{"compound": "single Hf_N substitution 0.8 Å below the N-terminated (10-11) surface of ε-TaN", "system": "structural relaxation displaces hafnium from the site", "method": "rev-vdW-DF2", "height of Hf above the clean surface's top atoms [Å]": 0.90, "displacement of Hf from the lattice site [Å]": 1.85, "distance from Hf to the nearest N [Å]": 2.05, "distance from Hf to the nearest Ta [Å]": 2.84, "Bader charge of Hf [e]": 0.67, "largest displacement of a host atom [Å]": 0.24}